First-principles data

Formula, System, Functional, Remark, Migration barrier (in all three dimensions) [eV]
carborundum (SiC), "interstitial Mn (Mn_i) diffusion, 3C, q=+2, unpaired electrons: 5", CCSD(T) embedded in RPA+, "The region's orbitals weren't clearly set apart from the rest in both structures, so the two regions may not be alike; this method missed its lab check", 2.72